First-principles data

Calculations on an O atom (neighbours Ga at 1.96 Å (which has 4 O), Zn at 1.97 Å (4 O), Zn at 2.14 Å (4 O), Zn at 2.14 Å (4 O); 1.78 Å from the defect) at an O vacancy (charge +2; the missing O was bonded to 1 Ga and 3 Zn; nearest metals Ga at 1.8 Å, Zn at 2.0 Å, Zn at 2.3 Å, Zn at 2.5 Å and Ga at 2.9 Å) in amorphous oxide with a metal composition of In:Ga:Zn = 1:1:4 with r²SCAN with half a core hole (remark: such values missed their lab check; a learned potential made the glass) yield an O K-edge XAS onset shift vs. the same atom in the defect-free structure of 0.18 eV and a shift of the intensity-weighted mean energy of the O K-edge absorption vs. the same atom with the defect absent of -0.29 eV.